First-principles data

formula & symmetry & system & method & cost of the cheapest exchange of two atoms by a learned potential, in cells that it relaxed and DFT didn't [eV] & height of the lowest other order in the smallest cells, or in any if it lies clearly below the crystal, by a learned potential, in cells that it relaxed and DFT didn't [meV per atom] \\
\hline
tetragonal CoGa$_{3}$Li$_{2}$Ni$_{6}$ & I4/mmm, tetragonal & pair: Co Ni & a learned potential & -0.11 & -5 \\